DFT results

[HISS] aluminum nitride (AlN), vacancy-C pair (V_Al–C_N), net spin 0 μB at charge 0 and 1 μB at charge -1, in a metastable form at charge 0 (remark: one charge is never the lowest (negative U); the same atoms are lower as another defect; a lower electronic state was found; such barriers missed their lab check, and real ones can be far lower): ΔEb for hole capture, q = -1 (classical, from potential energy curves along the configuration coordinate) = 0.01 eV, Marcus hole-capture barrier, q = -1 = 0.02 eV
[HISS] diamond cubic Si [Fd-3m], Au on Si's site next to B on Si's site, net spin 1 μB at charge +1 and 2 μB at charge 0 (remark: the spin is unsure; from an extrapolated curve; such barriers missed their lab check, and real ones can be far lower): classical e⁻ capture barrier (CCD curve crossing, q_initial = +1) = 2.30 eV, ΔEb for hole capture, q = 0 (classical, from potential energy curves along the configuration coordinate) = 0.11 eV
[HISS] α-alumina, substitutional N impurity at the O site, net spin 1 μB at charge +4 and 0 μB at charge +3 (remark: it has rearranged away from the named sites; the same atoms are lower as another defect; an unsure charge correction; such barriers missed their lab check, and real ones can be far lower): ΔEb for hole capture, q = +3 (classical, from potential energy curves along the configuration coordinate) = 0.17 eV, Marcus hole-capture barrier, q = +3 = 0.17 eV